Simulation summary

Calculations on a sheet of TaMoS4 (Pc) (1 layer) with HSE06+D3(BJ) yield a density of states within about 0.2 eV of the Fermi level of 0.339 states/eV per atom.